Calculated properties

formula  symmetry  system  functional  DOS within ~0.2 eV of EF [states/eV per atom]  total energy per atom referenced to zero strain [meV/atom]  shear stress τ [GPa]
ordered Ta1.5Nb2.5Pt  Amm2, No. 38  under +1.2% shear between [010] and [100]  HISS  0.782  0.493  0.563